Calculated properties

We ran PBEsol on HSE06 geometries on a Ni(La) center in hexagonal lanthanum oxide (space group P-3m1, #164) (charge -1, spin 1, about C3v symmetry, nucleus: La with 7 O at 2.35 to 2.82 Å, 5.38 Å from the atom with the most spin) (remark: hardly checked against measurements for such a metal; the isotropic part lacks core polarization) and found that its isotropic ¹³⁹La hyperfine coupling a is 0.91 MHz and its axial ¹³⁹La hyperfine coupling b (A∥ = a + 2b) is 0.51 MHz.